diffusion of the interstitial H along the Σ11 (113)[1-10] symmetric tilt grain boundary in fluorite NiSi2 | DFT (r2SCAN) (remark: not checked against measurements) | E_seg relative to the same defect in bulk NiSi₂ (negative = bound): -1.21 eV